DFT results

half-Heusler TiCoSb (F-43m), +2.4% biaxial strain in the (001) plane by PET-OMAD-S (machine-learned potential) => energy relative to the unstrained cell 16.45 meV/atom, mean in-plane stress, positive in tension 6.452 GPa